Computed values

TbSeBr in Pmmn / r²SCAN+rVV10 / m_dh* 2.3 m_0 / valence band effective density of states N_v at room temperature 8.7e+19 cm⁻³ / energy separation between the two highest valence bands 0.00 eV
C20H20N2O8Zn in P-1 / r²SCAN+rVV10 / m_dh* 12 m_0 / valence band effective density of states N_v at room temperature 1e+21 cm⁻³ / energy separation between the two highest valence bands 0.82 eV
CaB2N2H10 in C2 / r²SCAN+rVV10 / m_dh* 2.6 m_0 / valence band effective density of states N_v at room temperature 1.1e+20 cm⁻³ / energy separation between the two highest valence bands 0.46 eV
PbN2Cl2 in C2/m / r²SCAN+rVV10 / m_dh* 6.5 m_0 / valence band effective density of states N_v at room temperature 4.2e+20 cm⁻³ / energy separation between the two highest valence bands 1.08 eV
LiBeGaCl4 (lithium beryllium gallium chloride) in P2_1/m / r²SCAN+rVV10 / m_dh* 1.8 m_0 / valence band effective density of states N_v at room temperature 6.1e+19 cm⁻³ / energy separation between the two highest valence bands 0.03 eV
bismuthinite (Bi2S3) / r²SCAN+rVV10 / m_dh* 2.8 m_0 / valence band effective density of states N_v at room temperature 1.2e+20 cm⁻³ / energy separation between the two highest valence bands 0.00 eV
NdIBr2 in C2/m / r²SCAN+rVV10 / m_dh* 1.4 m_0 / valence band effective density of states N_v at room temperature 4.2e+19 cm⁻³ / energy separation between the two highest valence bands 0.10 eV
LiScCl4 (lithium scandium chloride) in P2/m / r²SCAN+rVV10 / m_dh* 4.2 m_0 / valence band effective density of states N_v at room temperature 2.2e+20 cm⁻³ / energy separation between the two highest valence bands 0.00 eV
C5H2N2O6U in C2/c / r²SCAN+rVV10 / m_dh* 17 m_0 / valence band effective density of states N_v at room temperature 1.7e+21 cm⁻³ / energy separation between the two highest valence bands 0.00 eV
CdSb2S3Br2 in C2/m / r²SCAN+rVV10 / m_dh* 3.2 m_0 / valence band effective density of states N_v at room temperature 1.4e+20 cm⁻³ / energy separation between the two highest valence bands 0.06 eV
NaAuCl6 (sodium gold chloride) in C2/m / r²SCAN+rVV10 / m_dh* 5.7 m_0 / valence band effective density of states N_v at room temperature 3.4e+20 cm⁻³ / energy separation between the two highest valence bands 0.24 eV
GaIrS3 in P21/m / r²SCAN+rVV10 / m_dh* 1.4 m_0 / valence band effective density of states N_v at room temperature 4.2e+19 cm⁻³ / energy separation between the two highest valence bands 0.47 eV
TaO2At in Cmcm / r²SCAN+rVV10 / m_dh* 1.2 m_0 / valence band effective density of states N_v at room temperature 3.1e+19 cm⁻³ / energy separation between the two highest valence bands 0.05 eV
In2Se5 in Cc / r²SCAN+rVV10 / m_dh* 2.6 m_0 / valence band effective density of states N_v at room temperature 1.1e+20 cm⁻³ / energy separation between the two highest valence bands 0.00 eV
NaAsBr4 in C2/c / r²SCAN+rVV10 / m_dh* 2.1 m_0 / valence band effective density of states N_v at room temperature 7.9e+19 cm⁻³ / energy separation between the two highest valence bands 0.08 eV
DyI3 (dysprosium iodide) in C2/m / r²SCAN+rVV10 / m_dh* 2.4 m_0 / valence band effective density of states N_v at room temperature 9.3e+19 cm⁻³ / energy separation between the two highest valence bands 0.00 eV
BiSe2 (bismuth selenide) in C2/m / r²SCAN+rVV10 / m_dh* 0.95 m_0 / valence band effective density of states N_v at room temperature 2.3e+19 cm⁻³ / energy separation between the two highest valence bands 0.12 eV
Cs2LiGaP2 (cesium lithium gallium phosphide) in Ibam / r²SCAN+rVV10 / m_dh* 2.5 m_0 / valence band effective density of states N_v at room temperature 9.8e+19 cm⁻³ / energy separation between the two highest valence bands 0.10 eV
InSbSe3 in Cmc2_1 / r²SCAN+rVV10 / m_dh* 0.87 m_0 / valence band effective density of states N_v at room temperature 2e+19 cm⁻³ / energy separation between the two highest valence bands 0.71 eV
KFe2I8 in C2/m / r²SCAN+U+rVV10 / m_dh* 7.1 m_0 / valence band effective density of states N_v at room temperature 4.8e+20 cm⁻³ / E(VB) − E(VB−1) in the spin channel of the valence-band maximum 0.00 eV
AgVP2S6 in P2/c / r²SCAN+rVV10 / m_dh* 3.6 m_0 / valence band effective density of states N_v at room temperature 1.7e+20 cm⁻³ / E(VB) − E(VB−1) in the spin channel of the valence-band maximum 0.04 eV
AuTiF6 (gold titanium fluoride) in P-1 / r²SCAN+U+rVV10 / m_dh* 19 m_0 / valence band effective density of states N_v at room temperature 2e+21 cm⁻³ / E(VB) − E(VB−1) in the spin channel of the valence-band maximum 0.23 eV
GdCl3 (gadolinium chloride) in Cmcm / r²SCAN+rVV10 / m_dh* 1.6 m_0 / valence band effective density of states N_v at room temperature 5.3e+19 cm⁻³ / E(VB) − E(VB−1) in the spin channel of the valence-band maximum 0.14 eV / energy spacing ΔE between the α- and β-spin valence-band tops 0.01 eV
NaAcI4 (sodium actinium iodide) in C2/m / r²SCAN+rVV10 / m_dh* 2.4 m_0 / valence band effective density of states N_v at room temperature 9.4e+19 cm⁻³ / energy separation between the two highest valence bands 0.27 eV
CuSbS2 in Pnma / r²SCAN+rVV10 / m_dh* 1.8 m_0 / valence band effective density of states N_v at room temperature 6.3e+19 cm⁻³ / energy separation between the two highest valence bands 0.00 eV
HfGeSe4 in Cmc2_1 / r²SCAN+rVV10 / m_dh* 0.59 m_0 / valence band effective density of states N_v at room temperature 1.1e+19 cm⁻³ / energy separation between the two highest valence bands 0.65 eV
InAlS3 (indium aluminum sulfide) in Cmc2_1 / r²SCAN+rVV10 / m_dh* 4.9 m_0 / valence band effective density of states N_v at room temperature 2.7e+20 cm⁻³ / energy separation between the two highest valence bands 0.06 eV
LuBr3 (lutetium bromide) in C2/m / r²SCAN+rVV10 / m_dh* 2.9 m_0 / valence band effective density of states N_v at room temperature 1.2e+20 cm⁻³ / energy separation between the two highest valence bands 0.06 eV
Ga2ZrF6 (gallium zirconium fluoride) in C2/m / r²SCAN+rVV10 / m_dh* 1.8 m_0 / valence band effective density of states N_v at room temperature 6.2e+19 cm⁻³ / energy separation between the two highest valence bands 2.51 eV
LuScS2Cl2 in Pmm2 / r²SCAN+rVV10 / m_dh* 2.0 m_0 / valence band effective density of states N_v at room temperature 7.1e+19 cm⁻³ / energy separation between the two highest valence bands 0.07 eV
SnTcBr6 in C2/m / r²SCAN+rVV10 / m_dh* 2.2 m_0 / valence band effective density of states N_v at room temperature 8.1e+19 cm⁻³ / E(VB) − E(VB−1) in the spin channel of the valence-band maximum 0.62 eV
PbAmI4 (lead americium iodide) in C2/m / r²SCAN+rVV10 / m_dh* 4.3 m_0 / valence band effective density of states N_v at room temperature 2.2e+20 cm⁻³ / E(VB) − E(VB−1) in the spin channel of the valence-band maximum 0.02 eV